Crystal  Symmetry  Functional  Compression modulus [GPa]
Sc4Mg5  I4/mmm, #139  r²SCAN  48
Sn2TeS2  Ama2, #40  r²SCAN+rVV10  28
Fe2CoAl2B2  Cmmm, #65  r²SCAN  196
HgCd3Te4  I-42m  r²SCAN+rVV10  43
NaSrGaF6  P212121  r²SCAN  43
PaPt3  P63/mmc, #194  r²SCAN  219
Mg3VO4  Pm-3m, #221  r²SCAN+U  172
Dy5Ru2Te2  Cmcm  r²SCAN  63